Computed values

| crystal | symmetry | case | functional | remark | mean electron effective mass [m_e] |
|---|---|---|---|---|---|
| hafnium silicate | P-3m1, #164 | - | DFT-r2SCAN | - | 0.79 |
| rhombohedral lanthanum aluminate | R-3c, #167 | ε_biax = +3% in the (0001) plane | DFT-r2SCAN | - | 1.01 |
| CaSnSe2 | R-3m | +2.25% biaxial strain in the (11-20) plane | DFT-PBE | - | 0.20 |
| CdSnGe2O7 | C2, #5 | -1% uniaxial deformation along [100] | DFT-r2SCAN | - | 0.27 |
| SnPbO2 | Cmc21 | +4.5% biaxial strain in the (001) plane, other dimensions held | vdW-DF-C09 | - | 0.26 |
| BaCaTi2O6 | Imm2, #44 | ε_biax = -2% in the (001) plane | DFT-PBEsol | - | 0.76 |
| cubic CsPbBr3 | Pm-3m | - | DFT-PBE | - | 0.23 |
| Na2TaNbO6 | P4/mmm, #123 | - | DFT-r2SCAN | doubtful | 0.43 |
| InGaScAlSe6 | Cm, #8 | - | DFT-PBE | - | 0.14 |
| ZnSc2Se4 | I-42m, #121 | - | DFT (LDA) | - | 1.44 |
| BaSrZr2O6 | Pmm2, #25 | -1% uniaxial deformation along [010] | DFT-r2SCAN | - | 0.70 |
| PbH2GeO4 | I-42d | - | vdW-DF-cx | - | 2.04 |
| elpasolite Cs2KInF6 | - | +1.5% shear, axes [110] and [001] | mBJ | - | 0.87 |
| Mg4SSe2Te | Pm, #6 | - | DFT-PBE | - | 0.21 |
| In5GaTe2Se4 | - | two-dimensional (2D) nanosheet, strained -3% along both in-plane axes | DFT-PBEsol | - | 0.18 |
| AgCuBr2 | P3m1, #156 | - | DFT (LDA) | - | 0.10 |
| WMo3S8 | Pmm2, #25 | - | rev-vdW-DF2 | doubtful | 0.70 |
| GeC3O8 | C2, #5 | ε_biax = +3% in the (001) plane | DFT-r2SCAN | - | 0.87 |
| palmierite-type strontium orthovanadate | - | +2.4% uniaxial deformation along [0001] | DFT-PBEsol | - | 2.02 |
| MgZnHf2O6 | R3, #146 | - | DFT-r2SCAN | doubtful | 0.45 |
| Sn2WSiO8 | R3m, #160 | - | DFT-r2SCAN | - | 0.70 |
| Al2B2N3As | Pmm2, #25 | constrained to the Al2B2N3P lattice | rev-vdW-DF2 | - | 0.32 |
| YLaAl2O6 | R3, #146 | - | DFT-PBEsol | - | 0.64 |
| beta-silicon tetrabromide | - | -1.5% uniaxial deformation along [001] | r²SCAN+rVV10 | - | 0.68 |
| PbCdF4 | P4/mmm, #123 | +3% strain along [110], no Poisson relaxation | PW91 | - | 0.52 |
| CdHgZn2S4 | Cm, #8 | (100) biaxial strain, ε∥ = -3%, ε⊥ = 0 | DFT-PBE | - | 0.13 |
| SnSiO4 | I-4 | - | DFT-PBEsol | - | 0.60 |
| orthorhombic zinc germanium nitride | - | - | DFT-PBEsol | - | 0.18 |
| H2TaNbO6 | R-3, #148 | - | DFT-PBE | - | 0.57 |
| LiBiO2 | P63/mmc, #194 | - | WC | - | 0.40 |
| lanthanum yttrium oxide | P3m1, #156 | - | WC | - | 0.98 |
| GeSiN2O | Cc | - | GLLB-SC | - | 0.44 |